| crystal | symmetry | theory | D(E) averaged from about 0.4 eV below to about 0.4 eV above E_F [states/eV per atom] | spin polarization around the Fermi energy [%] | ω_max(Γ) of the simulation cell [cm^-1] | largest local magnetic moment (spin contribution) [Bohr magnetons] |
|---|---|---|---|---|---|---|
| Fe3Mo | Fm-3m | PBE | 0.866 | 16.59 | 240.1 | 2.574 |